Calculated properties

According to PBE, H₃B₇O₉ (No. 1) has a crystallographic density Dx of 0.79 g cm⁻³, a formation energy with respect to competing phases of 22 meV per atom and a cohesive energy of 6.00 eV/atom.
At the r2SCAN+rVV10 level, La₃Cu₃Sb₄ (No. 220) shows a crystallographic density Dx of 7.63 g cm⁻³, a formation energy with respect to competing phases of -17 meV per atom and a cohesive energy of 4.59 eV/atom.
Measurements on GaSb (F-43m) find a density of 5.61 g/cm³ (300 K) and a cohesive energy of 580 kJ/mol, or 3.01 eV per atom (zinc blende). At the PBE level, zinc-blende GaSb (F-43m) shows a crystallographic density Dx of 5.30 g cm⁻³, a formation energy with respect to competing phases of -166 meV per atom, a cohesive energy of 2.82 eV/atom and a density of states at the Fermi energy of 0.002 per eV per atom.
According to PBE, Co₂Be₇Si₂ (No. 8) has a crystallographic density Dx of 4.04 g cm⁻³, a formation energy with respect to competing phases of 49 meV per atom, a cohesive energy of 4.30 eV/atom and a density of states at the Fermi energy of 0.06 per eV per atom.
According to PBE, NdTiGe (No. 129) has a crystallographic density Dx of 6.47 g cm⁻³.
Experimentally, Mn2F5 (phase not stated) has a density of 3.93 g/cm³ (powder, X-ray density from the cell, X-ray diffraction). At the PBE level, Mn₂F₅ (No. 2) shows a crystallographic density Dx of 3.52 g cm⁻³, a formation energy with respect to competing phases of -10 meV per atom and a cohesive energy of 4.35 eV/atom.
Experiment gives TlLuTe2 (R-3m) a density of 7.73 g/cm³ (α-NaFeO2 type, X-ray density). At the r2SCAN+rVV10 level, TlLuTe₂ (No. 166) shows a crystallographic density Dx of 7.94 g cm⁻³, a formation energy with respect to competing phases of -51 meV per atom and a cohesive energy of 4.12 eV/atom.
According to r²SCAN, KPtBi (No. 11) (no spin) has a crystallographic density Dx of 7.86 g cm⁻³, a cohesive energy of 3.32 eV/atom and a density of states at the Fermi energy of 0.46 per eV per atom.
According to r²SCAN, Hf₂Rh₃Sn₃ (No. 193) has a crystallographic density Dx of 10.98 g cm⁻³, a formation energy with respect to competing phases of 144 meV per atom, a cohesive energy of 5.45 eV/atom and a density of states at the Fermi energy of 0.55 per eV per atom.
According to r²SCAN, SrOsOF₄ (No. 15) has a crystallographic density Dx of 5.51 g cm⁻³, a formation energy with respect to competing phases of 75 meV per atom and a cohesive energy of 4.98 eV/atom.
At the r2SCAN+U level, Cs₂AgNiF₆ (No. 139) shows a crystallographic density Dx of 5.54 g cm⁻³ and a formation energy with respect to competing phases of 15 meV per atom.
According to r2SCAN+rVV10, NaPbBiTe₃ (No. 44) has a crystallographic density Dx of 6.94 g cm⁻³, a formation energy with respect to competing phases of 19 meV per atom and a cohesive energy of 2.95 eV/atom.
At the r2SCAN+U level, CeU₂O₆ (No. 164) shows a crystallographic density Dx of 9.64 g cm⁻³, a formation energy with respect to competing phases of 9 meV per atom and a density of states at the Fermi energy of 0.45 per eV per atom.
According to r²SCAN, barium titanium selenide (No. 20) has a crystallographic density Dx of 5.31 g cm⁻³, a formation energy with respect to competing phases of 12 meV per atom, a cohesive energy of 4.62 eV/atom and a density of states at the Fermi energy of 0.05 per eV per atom.
When Rb2O (Fm-3m) is measured, the density is 4 g/cm³ and the cohesive energy is 2.58 eV per atom (heats of formation). According to r2SCAN+rVV10, dirubidium oxide (No. 164) has a crystallographic density Dx of 3.99 g cm⁻³, a formation energy with respect to competing phases of 32 meV per atom and a cohesive energy of 2.59 eV/atom.
At the r²SCAN level, Na3W2Mo2O12 (P4/mmm) shows a crystallographic density Dx of 5.97 g cm⁻³, a cohesive energy of 5.65 eV/atom and a density of states at the Fermi energy of 0.182 per eV per atom.
At the r²SCAN level, LiV₂O₅ (No. 6) shows a crystallographic density Dx of 3.54 g cm⁻³, a formation energy with respect to competing phases of 51 meV per atom and a cohesive energy of 5.68 eV/atom.
According to r²SCAN, ordered Hf₀.₅Zr₀.₅Ir₃ (No. 123) has a crystallographic density Dx of 19.19 g cm⁻³, a formation energy with respect to competing phases of 1 meV per atom, a cohesive energy of 7.67 eV/atom and a density of states at the Fermi energy of 0.66 per eV per atom.
According to PBE, GdFe₂Ni₃ (No. 191) has a crystallographic density Dx of 8.63 g cm⁻³, a formation energy with respect to competing phases of 66 meV per atom, a cohesive energy of 4.82 eV/atom and a density of states at the Fermi energy of 0.80 per eV per atom.
According to r²SCAN, BaCu₂ (No. 191) has a crystallographic density Dx of 5.96 g cm⁻³, a formation energy with respect to competing phases of 42 meV per atom, a cohesive energy of 3.26 eV/atom and a density of states at the Fermi energy of 0.44 per eV per atom.
According to r2SCAN+rVV10, Tl4HgTe3 (Iba2) has a crystallographic density Dx of 8.94 g cm⁻³ and a cohesive energy of 2.50 eV/atom.
At the r²SCAN level, LiScS₂ (No. 6) shows a crystallographic density Dx of 2.69 g cm⁻³, a formation energy with respect to competing phases of 29 meV per atom and a cohesive energy of 4.87 eV/atom.
At the r²SCAN level, MgMnGe (No. 129) shows a crystallographic density Dx of 4.57 g cm⁻³, a formation energy with respect to competing phases of 59 meV per atom, a cohesive energy of 3.18 eV/atom and a density of states at the Fermi energy of 0.19 per eV per atom.
At the r²SCAN level, BaMn₃O₆ (No. 12) shows a crystallographic density Dx of 5.75 g cm⁻³, a formation energy with respect to competing phases of 42 meV per atom, a cohesive energy of 5.18 eV/atom and a density of states at the Fermi energy of 0.15 per eV per atom.